| compound | space group | system | theory | remark | result |
|---|---|---|---|---|---|
| tetragonal SrCaMg2Cu4 | P4/mmm, no. 123 | 1 + 1 superlattice | hybrid DFT (HSE06) | - | N(E) within ~0.4 eV of E_F 0.342 states/eV per atom |
| orthorhombic PdAg2Au2 | Pmmm, no. 47 | 1 + 1 superlattice | optB86b-vdW | - | N(E) within ~0.4 eV of E_F 0.320 states/eV per atom |
| TaWRh4Ni2 | Cm | 2 + 2 superlattice | DFT-PBEsol | - | N(E) within ~0.4 eV of E_F 0.646 states/eV per atom |
| hexagonal TiZnGa | P63/mmc, no. 194 | - | SOGGA | - | N(E) within ~0.4 eV of E_F 0.459 states/eV per atom |
| monoclinic SrCaAgMg | Pm, no. 6 | 1 + 1 superlattice | AM05 | - | N(E) within ~0.4 eV of E_F 0.774 states/eV per atom |
| CrB-type YSi | Cmcm | - | DFT (r2SCAN) | - | N(E) within ~0.4 eV of E_F 0.493 states/eV per atom |
| orthorhombic SrCo2Ga | Pmmn, no. 59 | - | DFT-PBEsol | doubtful: the average over energy may be far from the value at the Fermi level itself, and can even change the other way | N(E) within ~0.4 eV of E_F 0.818 states/eV per atom |
| cubic BaSrFeRuO6 | F-43m, no. 216 | 1 + 1 superlattice | OFR2 | not the ground state | N(E) within ~0.4 eV of E_F 0.641 states/eV per atom; degree of spin polarisation around E_F 22.15 %; maximum local spin moment 3.813 μ_B |
| monoclinic HfZrCdC | C2/m, no. 12 | 2 + 2 superlattice | DFT (r2SCAN) | - | N(E) within ~0.4 eV of E_F 0.377 states/eV per atom |
| orthorhombic Cu3AsSe2S2 | Cmm2, no. 35 | 1 + 1 superlattice | hybrid DFT (HSE06) | - | N(E) within ~0.4 eV of E_F 0.195 states/eV per atom |
| rhombohedral Sc4AuCu2Cd | R-3m, no. 166 | - | HSE12s | - | N(E) within ~0.4 eV of E_F 0.550 states/eV per atom |
| tetragonal MgPt2In | P4/mmm, no. 123 | - | TM | - | N(E) within ~0.4 eV of E_F 0.304 states/eV per atom |
| tetragonal LaCePt8 | P4/mmm, no. 123 | 1 + 1 superlattice | DFT (LDA) | - | N(E) within ~0.4 eV of E_F 1.427 states/eV per atom |
| rhombohedral Mg2PtCu3 | R-3m, no. 166 | - | r²SCAN+rVV10 | - | N(E) within ~0.4 eV of E_F 0.282 states/eV per atom |
| orthorhombic YbNiPtAs2 | Cmme, no. 67 | 1 + 1 superlattice | DFT (LDA) | doubtful | N(E) within ~0.4 eV of E_F 0.486 states/eV per atom |
| rhombohedral Co4Fe | R-3m, no. 166 | - | DFT-PBEsol | - | N(E) within ~0.4 eV of E_F 1.187 states/eV per atom; degree of spin polarisation around E_F -44.99 %; maximum local spin moment 2.355 μ_B |
| LiCoIrSi | P3m1 | 3 + 3 superlattice | DFT (r2SCAN) | - | N(E) within ~0.4 eV of E_F 0.404 states/eV per atom; polycrystalline shear modulus in the Voigt-Reuss-Hill approximation 129.8 GPa; isotropic Young's modulus in the Voigt–Reuss–Hill (VRH) scheme 324.9 GPa; ν (Hill average) 0.251; longitudinal sound velocity v_l (polycrystalline) 6.034 km s⁻¹; transverse sound velocity v_t of the polycrystalline aggregate 3.478 km s⁻¹ |
| hexagonal Sc4InGaS2 | P-6m2, no. 187 | 1 + 1 superlattice | v2-sregTM | - | N(E) within ~0.4 eV of E_F 0.550 states/eV per atom |
| orthorhombic Nb5RuSiGe | Pmm2, no. 25 | 1 + 1 superlattice | rev-vdW-DF2 | - | N(E) within ~0.4 eV of E_F 0.538 states/eV per atom |
| cubic Sc3ZnN | Pm-3m, no. 221 | - | DFT (LDA) | - | N(E) within ~0.4 eV of E_F 0.914 states/eV per atom |
| monoclinic Ag2SnAsP | P2/m, no. 10 | 1 + 1 superlattice | hybrid DFT (HSE06) | - | N(E) within ~0.4 eV of E_F 0.296 states/eV per atom |
| HfTiFe8Zn2 | P-4m2 | 2 + 2 superlattice | DFT (r2SCAN) | doubtful | N(E) within ~0.4 eV of E_F 0.711 states/eV per atom; degree of spin polarisation around E_F -30.86 % |
| orthorhombic Ta4ReWMnCr | Pmm2, no. 25 | 3 + 3 superlattice | r²SCAN+rVV10 | - | N(E) within ~0.4 eV of E_F 0.561 states/eV per atom |
| Cu5Al | P-62m | - | DFT-PBEsol | - | N(E) within ~0.4 eV of E_F 0.287 states/eV per atom |